According to DFT-LDA, Ti (Im$\bar{3}$m) (remark: doubtful: it includes the strain energy of another functional's geometry) has an E − E$_{hcp}$ of 90.95 meV/atom.